First-principles data

A neutral Ag vacancy in AgCu<sub>2</sub> [I4/mmm] (27-atom cell, Cu-rich) was studied in GGA-PBEsol, where its E<sub>f</sub> equals 1.32 eV. Mo5WIr4Ni2 [Cm] was studied in MACE-MPA-0 (machine-learned potential), where its ΔH<sub>f</sub> equals -0.07 eV/atom. A neutral Mn vacancy in Mg<sub>2</sub>MnNi<sub>3</sub> [P6<sub>3</sub>/mmc] (36-atom cell) was studied in PBEsol+DMFT, where its largest screened d-shell local moment in the paramagnetic phase equals 3.251 Bohr magnetons and its instantaneous d-shell moment (maximum over sites) equals 3.443 Bohr magnetons. Y<sub>3</sub>Se<sub>2</sub> [P-3m1] was studied in r²SCAN, where its electronic density of states near the Fermi level (within about 0.4 eV) equals 0.672 states/eV per atom. A B substitutional on C (site 1 of 2) in Na<sub>2</sub>Ca<sub>2</sub>C<sub>3</sub>O<sub>9</sub> [Amm2] (1 in 6) was studied in GGA-PBEsol, where its total spin magnetic moment of the cell equals 0.935 Bohr magnetons and its highest spin moment of any atom equals 0.171 Bohr magnetons. Neutral antisite Ti on the Zr sublattice in Zr<sub>2</sub>TiNi<sub>4</sub>Sb<sub>4</sub> [I-42m] (33-atom cell) was studied in r²SCAN, where its mean radial shift ⟨Δr⟩ of the defect's first neighbours (negative if inward) equals -0.060 Å and its displacement d<sub>max</sub> of the most displaced host atom equals 0.068 Å. Within HSE, N substituting for O in SrHOBr [C2/m] (1 in 8) is found to have a calculated E<sub>LUMO</sub> − E<sub>HOMO</sub> of 2.716 eV, a total spin magnetic moment of the cell of 1 Bohr magnetons and a highest spin moment of any atom of 0.279 Bohr magnetons. Within MS-PBEl, Nb<sub>2</sub>GaC (niobium gallium carbide) [R3m] is found to have an electronic density of states near the Fermi level (within about 0.4 eV) of 0.355 states/eV per atom. Within r²SCAN, a Ca<sub>3</sub>Sc<sub>2</sub>HfAs<sub>6</sub>(010) slab [C2/m] (17.7 Å film) is found to have an electronic density of states near the Fermi level (within about 0.2 eV) of 0.221 states/eV per atom. Within r2SCAN+rVV10, a BeZn<sub>3</sub>S<sub>4</sub>(100) slab [I-42m] (5.2 Å film) is found to have an E<sub>vac</sub> − E<sub>VBM</sub> of 6.42 eV. Within r²SCAN, Al<sub>2</sub>S<sub>2</sub>Se [I4<sub>1</sub>md] is found to have a reciprocal of the direction-averaged inverse hole effective mass of 1.915 m_0, a shear modulus (VRH average) of 22.81 GPa, a modulus of elasticity (Hill average) of 55.50 GPa, a C<sub>11</sub> of 79.82 GPa, a C<sub>12</sub> of 10.74 GPa and a C<sub>13</sub> of 14.76 GPa. Within rVV10, a Bi substitutional on Te in Mg<sub>2</sub>TeCl<sub>2</sub> [R-3m] (1 in 7) (remark: doubtful: the moment doesn't fit the electron count, so bands are partly filled on this k-mesh) is found to have a total spin magnetic moment of the cell of 0.556 Bohr magnetons and a highest spin moment of any atom of 0.126 Bohr magnetons. Within PET-OMat-S (machine-learned potential), a neutral Bi vacancy in Ti<sub>6</sub>InBi [Amm2] (32-atom cell, from the pure elements) is found to have an E<sub>f</sub> of 3.03 eV. Within r²SCAN, Mo<sub>5</sub>RuPtAl [Pmm2] is found to have an electronic density of states near the Fermi level (within about 0.4 eV) of 0.581 states/eV per atom. CuSnSbSe3 [P21/m] was studied in HISS, where its conduction-band effective mass equals 0.21 m_0. YTaGe [P4/nmm] was studied in LDA, where its calculated bandgap energy equals 0.00 eV. Neutral antisite W on the vanadium sublattice in VW<sub>3</sub> [Fm-3m] (32-atom cell) was studied in OFR2, where its electronic density of states near the Fermi level (within about 0.4 eV) equals 0.437 states/eV per atom. Ca<sub>2</sub>ScSbO<sub>6</sub> [P2<sub>1</sub>/c] was studied in MACE-MPA-0+D3(BJ) (machine-learned potential), where its volume equals 12.3 Å³ per atom. Within PBEsol+DMFT, a MnFe<sub>2</sub>Ge(110) slab [F-43m] (6.0 Å film) is found to have a largest screened d-shell local moment in the paramagnetic phase of 3.201 Bohr magnetons and an instantaneous d-shell moment (maximum over sites) of 3.425 Bohr magnetons. P substituting for Se (site 2 of 9) in a sheet of HfSn4SSe9 (1 in 18) was studied in mBEEF (remark: doubtful: it includes the strain energy of another functional's geometry), where its substitution energy E<sub>sub</sub> equals 2.30 eV. Within r²SCAN, a neutral Hf-on-Co antisite (site 2 of 3) in Hf3FeCo2 [P-3m1] (36-atom cell) is found to have a mean radial shift ⟨Δr⟩ of the defect's first neighbours (negative if inward) of 0.097 Å and a displacement d<sub>max</sub> of the most displaced host atom of 0.101 Å. Within r2SCAN+D3(BJ), a (110)-oriented surface of CdGeN<sub>2</sub> (cadmium germanium nitride) [I-42d] (8.6 Å film) is found to have a surface energy σ of 1.89 J/m². Within r2SCAN+D3(BJ)-ATM, the (001) surface of CuTa2O6 [P-1] (11.9 Å film) (remark: not the ground state) is found to have a highest spin moment of any atom of 0.705 Bohr magnetons. Within HSE, CuGaSiO4 [I212121] is found to have a calculated maximum bandgap in the neighbourhood of the Fermi energy of 2.155 eV and a calculated E<sub>LUMO</sub> − E<sub>HOMO</sub> of 2.155 eV. Within GGA-PBEsol, Y2PtNiC [P4/mmm] is found to have an electronic density of states near the Fermi level (within about 0.4 eV) of 0.496 states/eV per atom. Within SevenNet-l3i5 (machine-learned potential), Sc<sub>2</sub>SbAsO<sub>8</sub> [P-1] is found to have a ΔH<sub>f</sub> of -2.23 eV/atom. OsTlO3 [R-3] was studied in GGA-PBEsol, where its lattice parameter a equals 5.344 Å, its length of lattice vector c equals 19.88 Å, its volumetric mass density equals 8.968 g/cm³, its nearest-neighbor distance averaged over all atoms equals 2.059 Å and its min. internuclear distance equals 1.945 Å. Fe substituting for Co in CoPtO4 [I41md] (1 in 4) was studied in GGA-PBEsol (remark: doubtful), where its substitution energy E<sub>sub</sub> equals -1.00 eV. Ti4Ge2AlPb [P2/m] was studied in GGA-PBEsol, where its electronic density of states near the Fermi level (within about 0.4 eV) equals 0.572 states/eV per atom. a Fe<sub>2</sub>AlSi(110) slab [P4/mmm] (11.8 Å film) was studied in LDA (remark: doubtful: it includes the strain energy of another functional's geometry), where its surface energy σ equals 2.86 J/m². TiMo2S6 [Cm] was studied in r²SCAN, where its electronic density of states near the Fermi level (within about 0.4 eV) equals 0.336 states/eV per atom. Within r²SCAN, a C substitutional on S (site 2 of 2) in HfZr<sub>3</sub>S<sub>6</sub> [C2/m] (1 in 18) (remark: doubtful: the cells may differ in a second way, such as a distortion that only some of them made, so their differences needn't come from the stated change) is found to have an electronic density of states near the Fermi level (within about 0.4 eV) of 0.354 states/eV per atom.